{"compound": "GaAlSb2", "space_group": "Pmm2", "method": "PET-MAD-S 1.6 (machine-learned potential)", "elastic-constant Debye temperature TD [K]": 254.6}
{"compound": "ZnSiN2", "space_group": "I-42d", "method": "PBEsol+U", "elastic-constant Debye temperature TD [K]": 762.2}
{"compound": "ZnCdGeSe4", "space_group": "I-4", "method": "PET-MAD-S 1.6 (machine-learned potential)", "elastic-constant Debye temperature TD [K]": 212.9}
{"compound": "HfSiC2", "space_group": "P63mc", "method": "DFT (r2SCAN)", "elastic-constant Debye temperature TD [K]": 421.9}
{"compound": "LiScPd2", "space_group": "P4/mmm", "method": "PET-OMAD-S (machine-learned potential)", "elastic-constant Debye temperature TD [K]": 327.9}
{"compound": "stannite-type Ag2ZnGeS4", "method": "hybrid DFT (HSE06)", "elastic-constant Debye temperature TD [K]": 263.8}
{"compound": "Al2CO", "space_group": "R-3m", "method": "DFT-PBEsol", "elastic-constant Debye temperature TD [K]": 940.5}
{"compound": "YNbO4", "space_group": "I41/amd", "method": "DFT-PBEsol", "elastic-constant Debye temperature TD [K]": 412.7}
{"compound": "Mg4ZnS2Te3", "space_group": "Imm2", "method": "MACE-MPA-0 (machine-learned potential)", "elastic-constant Debye temperature TD [K]": 241.5}
{"compound": "MnFe2", "space_group": "Cmcm", "method": "hybrid DFT (HSE06)", "elastic-constant Debye temperature TD [K]": 700.5}
{"compound": "In4GaAsSb4", "space_group": "Imm2", "method": "DFT-PBEsol", "elastic-constant Debye temperature TD [K]": 209.7}
{"compound": "KRbAgRhF6", "space_group": "F-43m", "method": "WC", "elastic-constant Debye temperature TD [K]": 214.9}